DFT results

amorphous InGaZnO4 (a-InGaZnO4), Zn atom (neighbours O at 1.89, 1.95 and 2.04 Å; H at 1.74 Å; nearest metal Ga at 3.02 Å; 1.74 Å from the defect) at an O vacancy holding one H (charge -1; as H on metal; the missing O was bonded to 1 In and 2 Zn; nearest metals Zn at 1.9 Å, In at 2.2 Å, Zn at 2.4 Å, Ga at 3.0 Å and Zn at 3.5 Å) | LAK on r²SCAN geometries (remark: such values missed their lab check; a learned potential made the glass; metals trap two of the electrons, and in HSE06 such forms are almost never as stable as charge +1) | ⁶⁷Zn quadrupolar coupling constant C_Q 23.5 MHz | asymmetry ηQ of the quadrupole coupling tensor 0.32